{"compound": "zinc-blende ZnSe", "space_group": "F-43m", "system": "Sn on Zn's site, charge +2, atom: Sn with 4 Se at 2.56 Å, part of the defect", "method": "PBEsol ΔSCF on r²SCAN geometries", "remark": "such values missed their lab check, which had only other elements; less sure, as charge may have moved towards the hole", "Sn 3d XPS chemical shift vs. Sn on the Zn site (q = 0) [eV]": 1.98}